GGA-PBEsol run on Ir/Co3/Cu2 heterostructure finished: energy cost of straining the magnet and cap = 2.31 J/m2
GGA-PBEsol run on iridium with successive overlayers of Co3, Cu1 and Ag1 (strain +0.5%) finished: energy cost of straining the magnet and cap = 2.41 J/m2
GGA-PBEsol run on platinum with successive overlayers of Co1, Re1 and Ag1 (strain −0.8%) finished: energy cost of straining the magnet and cap = 0.844 J/m2
GGA-PBEsol run on Pt/Co3/Pd1/Cu1 at −2% strain finished: energy cost of straining the magnet and cap = 2.14 J/m2
GGA-PBEsol run on platinum with successive overlayers of Co3, Rh1 and Ag1 (strain −2.5%) finished: energy cost of straining the magnet and cap = 2.02 J/m2